First-principles data

Within r2SCAN ΔSCF on r2SCAN+rVV10 geometries, an O atom (bonded to H and C; donating an H bond to O) of intact adsorbed HCOOH on monoclinic HfO2(001) hydroxylated to 7.6 bridged OH groups/nm² (at a coverage of 0.95/nm²) (remark: its lab check passed, but had no case like this; at best metastable, as a reacted form is lower) is found to have an EB(O 1s) (adsorbate-free surface E_vac = 0, calibrated to one experimental line) of 539.14 eV, an O 1s chemical shift referenced to the substrate's own O 1s line of 3.83 eV, an initial-state part of BE(O 1s) − BE(substrate O 1s) of 2.13 eV and a ΔBE_final(O 1s) vs. substrate peak of 1.70 eV.
Within r2SCAN ΔSCF on r2SCAN+rVV10 geometries, an O atom (in C5O5W; bonded to C; O-C 1.17 Å; one of 2 alike) of the adsorbed product of the step W(CO)6 → W(CO)5* + CO* on pristine Ir(111) (at a coverage of 0.98/nm²) (remark: its lab check passed, but had no case like this; the product may have lower forms) is found to have an O 1s core-level binding energy relative to EF (calibrated against one experimental peak) of 530.83 eV.
Within r2SCAN ΔSCF on r2SCAN+rVV10 geometries, an O atom (in CHO; bonded to C, and to Si of the surface) of reacted CO (turned into CH2NO (with NH2 from the slab, on Si)) on NH2-terminated α-cristobalite SiO2(101) (4.9 NH2/nm²) (at a coverage of 0.61/nm²) (remark: its lab check passed, but had no case like this; one of several forms of this termination; the surface is metastable, as it has a lower form; other products may be lower) is found to have an EB(O 1s) (adsorbate-free surface E_vac = 0, calibrated to one experimental line) of 537.43 eV, an O 1s chemical shift referenced to the substrate's own O 1s line of 1.07 eV, an initial-state part of BE(O 1s) − BE(substrate O 1s) of 1.03 eV and a ΔBE_final(O 1s) vs. substrate peak of 0.04 eV.
Within r2SCAN ΔSCF on r2SCAN+rVV10 geometries, a surface O atom (bonded to 3 La, and to Al of the adsorbate; 0.7 Å below the adsorbate-free surface's top heavy atom) beside the adsorbed product of the step O-H* + AlMe2Cl → O-AlMeCl* + CH4 on hydroxylated hexagonal La2O3(0001) with a surface OH concentration of 10.0 × 10¹⁴ cm⁻² (at a coverage of 0.83/nm²) (remark: its lab check passed, but had no case like this; one of several forms of this termination; the surface is metastable, as it has a lower form; the product may have lower forms; a little less sure, as it converged slowly) is found to have an EB(O 1s) (adsorbate-free surface E_vac = 0, calibrated to one experimental line) of 532.91 eV.
A surface O atom (bonded to 2 Zr, and to Si of the adsorbate; level with the adsorbate-free surface's top heavy atom) beside intact adsorbed trisilylamine on bare monoclinic-phase ZrO2 (-111) substrate (at a coverage of 0.75/nm²) was studied in PBEsol ΔSCF on r2SCAN+rVV10 geometries (remark: its lab check passed, but had no case like this; at best metastable, as a reacted form is lower), where its EB(O 1s) (adsorbate-free surface E_vac = 0, calibrated to one experimental line) equals 535.30 eV and its O 1s chemical shift referenced to the substrate's own O 1s line equals -0.03 eV.
A surface O atom (bonded to 3 Zn, and to Zr of the adsorbate; 0.1 Å below the adsorbate-free surface's top heavy atom) beside the adsorbed product of the step Zr(NMe2)4 → Zr(NMe2)3* + NMe2* on unfunctionalized (10-10) face of ZnO in the wurtzite structure (at a coverage of 0.75/nm²) was studied in HSE06 ΔSCF on r2SCAN+rVV10 geometries (remark: its lab check passed, but had no case like this; the product may have lower forms), where its EB(O 1s) (adsorbate-free surface E_vac = 0, calibrated to one experimental line) equals 535.41 eV and its O 1s chemical shift referenced to the substrate's own O 1s line equals 0.03 eV.
Within r2SCAN ΔSCF on r2SCAN+rVV10 geometries, a surface O atom (bonded to H and Ti, and to Ti of the adsorbate; donating an H bond to O; 0.3 Å below the adsorbate-free surface's top heavy atom) beside the adsorbed product of the step O-TiF3* + H2O → O-TiF2(OH)* + HF (earlier: TiF4 binds at O-H and loses F as HF) on hydroxylated anatase TiO2(001), with 4.7 terminal OH per nm² (coverage 0.78 per nm²) (remark: its lab check passed, but had no case like this; the real surface's full reconstruction is left out; the product may have lower forms) is found to have an EB(O 1s) (adsorbate-free surface E_vac = 0, calibrated to one experimental line) of 536.60 eV, an O 1s chemical shift referenced to the substrate's own O 1s line of 0.95 eV, an initial-state part of BE(O 1s) − BE(substrate O 1s) of -0.09 eV and a ΔBE_final(O 1s) vs. substrate peak of 1.04 eV.